DFT-r2SCAN run on (1 1 0) Pb7In8Sr21 surface (#225), top layer Sr, then 2 Pb, 2 Sr and 4 Sr finished: change in distance of the outermost Sr atoms from the slab midplane on relaxation = -0.74 Å
DFT-r2SCAN run on (0 0 1) RhMg4La surface (#51), top layer La, then La and, on the other side, top layer 2 Mg, then Rh finished: average surface formation energy = 1.02 J/m^2, mean tensile surface stress τ (in-plane average) = 0.8 N/m
DFT-r2SCAN run on (1 1 1) Heusler SnCuRh2 surface (#225), top layer a half layer of Cu, then Rh finished: work function = 4.53 eV
DD-RSH-CAM run on scandium niobate (ScNbO4) (#30), Nb self-interstitial (remark: further charges may be stable) finished: (5+/4+) defect level above the top of the valence band = 3.35 eV, (5+/4+) defect level below the bottom of the conduction band = 2.56 eV, (4+/3+) defect level above the top of the valence band = 3.47 eV, (4+/3+) defect level below the bottom of the conduction band = 2.43 eV, (3+/+) defect level above the top of the valence band = 4.20 eV, (3+/+) defect level below the bottom of the conduction band = 1.71 eV
r2SCAN with HSE06 band edges run on MgS (R3m), O on S's site, site 3a at 0 0 0.53, in the growth that favours it most finished: formation energy at the VBM for charge state 0 = 1.06 eV, formation energy at the VBM for charge state -1 = 5.99 eV
r2SCAN with HSE06 band edges run on CdGeN2 (I-42d), Sb on Ge's site, in equilibrium with the phases into which the crystal would decompose finished: E_form (EF at midgap) = 0.93 eV
r2SCAN+rVV10 with HSE06 band edges run on Sc2GeSe4 (#227), Zr-for-Sc substitution, in the growth regime where the defect forms most readily (remark: further charges may be stable) finished: E_form (EF at midgap) = 0.81 eV
DFT-r2SCAN run on GaInZn4O7 (#194), neutral Ga vacancy, gallium-rich environment finished: formation energy without structural relaxation = 9.58 eV